According to r2SCAN meta-GGA, Co3VAsO8 (C2/m) has a net magnetic moment of 0.0 μB/atom. At the DFT (PBEsol) level, MgNi2Zn (Fm-3m) (on the lattice of MgNi2Sn) shows a net magnetic moment of 0.0 μB/atom. At the DFT (PBE) level, MnCdTe₂ (P4/mmm) (remark: not the ground state) shows a net magnetic moment of 1.2 μB/atom. According to DFT (PBEsol), ScBiFe2O6 (R3) (+1.5% biaxial strain in the (0001) plane) has a net magnetic moment of 0.6 μB/atom. According to r2SCAN meta-GGA, ZnCd₂CuO₄ (P3m1) has a net magnetic moment of 0.1 μB/atom. At the DFT (PBEsol) level, Co₃O₄ (Fd3̄m) (+0.8% (111) biaxial strain) shows a net magnetic moment of 0.0 μB/atom. According to DFT (PBE), AlZnCuMn (P4mm) (shear strain of +1.12% between the [100] and [001] directions) has a net magnetic moment of 0.6 μB/atom. At the DFT (PBE) level, Fe₄NaKAs₄ (Cmmm) (ferromagnetically ordered) shows a net magnetic moment of 0.3 μB/atom. According to DFT (PBEsol), MoTiMn₂O₇ (Cm) (with the lattice vectors of Mn₂GeMoO₇) has a net magnetic moment of 0.9 μB/atom. At the DFT (PBEsol) level, Co3Pt2Cu3Al8 (Pmm2) (+2.4% biaxial strain in the (001) plane) shows a net magnetic moment of 0.0 μB/atom. According to vdW-DF2, Co₂SiGe (P4/mmm) (under uniaxial strain of -2% in the [110] direction) has a net magnetic moment of 0.3 μB/atom. According to r2SCAN meta-GGA, CrTiN₂ (P3m1) has a net magnetic moment of 0.7 μB/atom. At the revPBE level, PdNi (P-3m1) shows a net magnetic moment of 0.5 μB/atom. According to DFT (PBE), CuCo₂ (I4/mcm) has a net magnetic moment of 1.1 μB/atom. At the DFT (PBE) level, Mn₃Zn₂O₈ (C2/m) shows a net magnetic moment of 0.7 μB/atom. According to PBE+D3(BJ), VWSe₄ (P6̄m2) (-2.25% strain along [11̄00], no Poisson relaxation) has a net magnetic moment of 0.1 μB/atom.